PBE+D3(BJ) predicts that a 2D slab of ordered In0.5Ga0.5Se0.5Te0.5 (bilayer, parallel stacking, Se above a hollow site) has a calculated minimum vertical band gap of 0.209 eV. HSE06@PBE predicts that a 2D slab of InS (double layer, interlayer rotation 180°, S at the In top site) has a calculated minimum vertical band gap of 2.202 eV. rSCAN gives a 2D slab of Bi2Te3 (bilayer, 0° twist, Te atop Bi) a calculated minimum vertical band gap of 0.943 eV. HSEsol gives a sheet of MoS2 (two layers, turned 180°, S over S) a calculated minimum vertical band gap of 2.419 eV. PBE0@PBE gives a 2D slab of GaTe (bilayer, parallel stacking, Te above a hollow site) a calculated minimum vertical band gap of 2.499 eV. GLLB-SC predicts that a 2D slab of SnSSe (double layer, interlayer rotation 180°, Se–Se eclipsed across the interface) has a calculated minimum vertical band gap of 2.033 eV. HSE06@PBE predicts that a 2D slab of Sb2SeTe2 (bilayer, 0° twist, Te atop Te) has a calculated minimum vertical band gap of 0.639 eV. HSEsol predicts that a sheet of SnS2 has a calculated minimum vertical band gap of 2.639 eV. LDA predicts that a 2D slab of WSe2 has a calculated minimum vertical band gap of 1.745 eV. GGA-PBEsol predicts that a 2D slab of HfSSe (double layer, interlayer rotation 180°, S–S eclipsed across the interface) has a calculated minimum vertical band gap of 1.403 eV. r²SCAN+D4 predicts that a 2D slab of ordered In0.5Ga0.5S (bilayer, 0° twist, S atop Ga) has a calculated minimum vertical band gap of 1.919 eV. HSEsol gives a 2D slab of CdF2 (2L, θ = 0°, F aligned over a deeper F atom) a calculated minimum vertical band gap of 5.425 eV. LDA predicts that a 2D slab of PtSe2 (bilayer, 0° twist, Se atop Se) has a calculated minimum vertical band gap of 0.984 eV. LDA predicts that a 2D slab of ZrS2 (double layer, interlayer rotation 180°, S–S eclipsed across the interface) has a calculated minimum vertical band gap of 1.507 eV. HSEsol gives a 2D slab of SnZnTe2 a calculated minimum vertical band gap of 1.733 eV. HSE gives a 2D slab of MoSSe (bilayer, parallel stacking, Se above a hollow site) a calculated minimum vertical band gap of 1.583 eV.